Simulation summary

Within DFT (PBEsol), the (100) surface of Co3B (Pnma) (12.7 Å film) is found to have a density of states N(E) averaged over approximately EF ± 0.2 eV of 1.012 states/eV per atom, a DOS spin polarization near EF of -58.18 % and a largest atomic spin magnetic moment of 1.597 μB.

Au1 Sb1 Sn2(11-20) surface (R-3m, rhombohedral) (t_film = 4.2 Å) was studied in r2SCAN+SOC, where its density of states N(E) averaged over approximately EF ± 0.2 eV equals 0.463 states/eV per atom.

Within PBEsol+SOC, Pt1 U1(11-20) surface (R-3m, rhombohedral) (t_film = 8.5 Å) (remark: doubtful) is found to have a density of states N(E) averaged over approximately EF ± 0.2 eV of 2.513 states/eV per atom, a largest atomic spin magnetic moment of 1.468 μB and a maximum absolute site-resolved orbital moment m_orb of 1.200 μB.

Within DFT-LDA, Br5 Cl1 Cs2 Ir1(100) surface (I4mm, tetragonal) (t_film = 7.4 Å) is found to have a density of states N(E) averaged over approximately EF ± 0.2 eV of 0.953 states/eV per atom, a DOS spin polarization near EF of -61.31 % and a largest atomic spin magnetic moment of 0.528 μB.